Calculated properties

Calculations on Hf₄Se(100) (space group I-42d, #122) (slab thickness = 16.5 Å) with HSEsol (remark: doubtful: it includes the strain energy of another functional's geometry) yield a specific surface energy of 1.80 J m⁻².

Calculations on Zr₃GaO(100) (space group Cmcm, #63) (slab thickness = 5.2 Å) with HSE06 (remark: doubtful: it includes the strain energy of another functional's geometry) yield a specific surface energy of 1.91 J m⁻².

With HSE06, we obtain for AcAt₃(0001) (space group P6₃/m, #176) (slab thickness = 7.4 Å) a specific surface energy of 0.24 J m⁻².

With GAM, we obtain for RhAu₂Zn₃(110) (space group P4/mmm, #123) (slab thickness = 8.6 Å) (remark: doubtful: it includes the strain energy of another functional's geometry) a specific surface energy of 1.06 J m⁻².